Calculated properties

formula  symmetry  theory  real dielectric function ε1(633 nm)  ε2 at 633 nm
SrCaCuAu  Amm2, orthorhombic  DFT (r2SCAN)  -3.0  11